Simulation summary

Crystal & System & Theory & Remark & Result \\
\hline
polar orthorhombic ZrO2 (space group 29) with a cation-site Te fraction of 12.5% & fully relaxed, single Zr28Te4O64 SQS & DFT (PBEsol) & not checked against measurements & calculated energy band gap (counting any defect levels) 2.97 eV \\
P21/c monoclinic phase of Hf0.5Zr0.5O2 with Be dopants at 3.12% of cation sites and charge-neutralizing O vacancies at 1.56% of sites & epitaxially strained to the (111) plane of the polar phase at 0% biaxial strain, in its own lowest-energy orientation, single Zr16Hf15BeO63 SQS & HSE06 on r²SCAN+rVV10 geometries & not checked against measurements; the monoclinic phase is strongly distorted & calculated energy band gap (counting any defect levels) 5.58 eV \\
wurtzite GaN doped with 4.17% Lu on the cation sites & zero stress, one Ga46Lu2N48 SQS supercell, coherent switching path through the planar layered-hexagonal structure & HSE06 on r²SCAN+rVV10 geometries & - & calculated energy band gap (at the transition state) 2.67 eV \\
zinc blende ZnO with Be on 8.33% of the cation sites & stress-free, one quasi-random Zn44Be4O48 cell & r²SCAN+rVV10 & the same calculation in HSE06 missed its lab check & calculated energy band gap (counting any defect levels) 1.37 eV \\
planar-constrained hexagonal h-Al0.75Sc0.25N doped with Hf on 12.5% of cation sites and charge-balanced by 4.17% cation vacancies & fully relaxed, single Al28Sc12Hf6N48 SQS & HSE06 on r²SCAN+rVV10 geometries & this method missed its lab check & calculated energy band gap (counting any defect levels) 2.91 eV \\
polar orthorhombic (Pca21) HfO2 with Mn on 3.12% of the cation sites and compensating vacancies on 1.56% of the O sites & stress-free, one quasi-random Hf31MnO63 cell & HSE06 hybrid DFT & not checked against measurements & calculated energy band gap (counting any defect levels) 3.87 eV \\
ZrO2 in the tetragonal P42/nmc structure with Zn replacing 3.12% of the cations, charge-balanced by vacancies on 1.56% of the O sites & fully relaxed, single Zr31ZnO63 SQS & r²SCAN+rVV10 & not checked against measurements & calculated energy band gap (counting any defect levels) 4.38 eV \\
rock salt-type GaN:Sc (58.3% of cations) & fully relaxed, single Sc28Ga20N48 SQS & DFT (PBEsol) & the same calculation in HSE06 missed its lab check & calculated energy band gap (counting any defect levels) 1.01 eV \\